cubic SrLa₃InSe₃ in Pm3̄m, no. 221 by r2SCAN+rVV10 -> ΔEf -1.86 eV per atom
trigonal Sr₂H₂Te in P3̄m1, no. 164 by r2SCAN -> ΔEf -1.14 eV per atom
α-CaAlF₅ in C2/c, no. 15 by r2SCAN+rVV10 -> ΔEf -4.06 eV per atom
ZrRhGa in P-62m by r2SCAN+rVV10 -> ΔEf -0.90 eV per atom
hexagonal NaAgBi in P6₃/mmc, no. 194 by r2SCAN -> ΔEf -0.17 eV per atom
trigonal In₃GaTe₄ in P3m1, no. 156 by HSE06+D3 -> ΔEf -0.37 eV per atom
tetragonal BaAuIn₃ in I4mm, no. 107 by r2SCAN+rVV10 -> ΔEf -0.61 eV per atom
hexagonal ThRhP in P6₃/mmc, no. 194 by PBEsol -> ΔEf -1.36 eV per atom
monoclinic CuTh₂Te₆ in Pm, no. 6 by r2SCAN+rVV10 -> ΔEf -0.99 eV per atom
orthorhombic ScPtZn in Pnma, no. 62 by r2SCAN+rVV10 -> ΔEf -0.97 eV per atom
Li2IrSb in F-43m by r2SCAN -> ΔEf -0.48 eV per atom
trigonal LiMgAlH₆ in P321, no. 150 by r2SCAN -> ΔEf -0.25 eV per atom [lab value: formation enthalpy = -186.4 kJ/mol]
TaO2I2 in I4/mmm by PBE -> ΔEf -1.53 eV per atom
β-K2SO4-type Cs2SeO4 in Pnma by r2SCAN -> ΔEf -1.56 eV per atom [lab value: formation enthalpy = -272.34 kcal/mol (298 K)]
hexagonal Fe₃Sn₂Ge in P6/mmm, no. 191 by r2SCAN -> ΔEf 0.07 eV per atom
orthorhombic NaCaBi in Pnma, no. 62 by r2SCAN -> ΔEf -0.81 eV per atom